DFT results

When the first-order saddle point on the gas-phase ligand-exchange pathway from SnH3(CH3) + BH3 to SnH4 + BH2CH3 (singlet path) is calculated with ωB97X-D3(BJ), the length of the breaking Sn–C bond is 2.23 Å, the bond order (Mayer) of the Sn–C bond undergoing cleavage is 0.71, the length of the breaking B–H bond is 1.21 Å, the bond order (Mayer) of the B–H bond undergoing cleavage is 0.81, the length of the developing tin–hydrogen bond is 2.27 Å and the Mayer bond index for the forming Sn-H bond is 0.14.